Computed values

[r²SCAN] Zr₂RhGe in P2₁/m, monoclinic: density = 7.859 g/cm³, mean distance to the nearest neighbour = 2.684 Å, lattice constant a = 5.491 Å, lattice constant b = 3.984 Å, lattice constant c = 7.386 Å, β of the conventional cell = 110.6 °